First-principles data

* monoclinic CrTi₅N₆ in C2/m: DFT (r2SCAN) density of electronic states at ε_F 0.32 per eV per atom
* tetragonal Zr₄CuAl₂ in I4mm: DFT (r2SCAN) interband part of Im ε(ω) at a photon energy of 0.5 eV 83, interband part of Im ε(ω) at a photon energy of 0.75 eV 64, interband part of Im ε(ω) at a photon energy of 1 eV 47, interband part of Im ε(ω) at a photon energy of 1.25 eV 39, interband part of Im ε(ω) at a photon energy of 1.5 eV 26, interband part of Im ε(ω) at a photon energy of 2 eV 17